With r2SCAN, we obtain for the Σ75 (7-51)[11-2] symmetric tilt grain boundary in fcc Cu (remark: this method missed its lab check) a grain boundary energy of 0.715 J/m2 and an excess volume per area, ΔV/A of 0.24 Å.